Calculated properties

At the ωB97M-V//ωB97X-D3(BJ) level, the loss of H⁻ from CHF2OCH3 on gas-phase electron attachment to leave neutral CH3OCF2 (parent molecule: difluoromethyl methyl ether) (remark: not checked against measurements) shows a minimum energy thermochemically required for the reaction at 0 K of 3.64 eV.

According to CCSD(T)//ωB97X-D3(BJ), the electron-impact fragmentation of SeH(SiH3) gas into the cation Se(SiH3)⁺ and the atomic anion H⁻ (remark: not checked against measurements) has a minimum energy thermochemically required for the reaction at 0 K of 11.64 eV.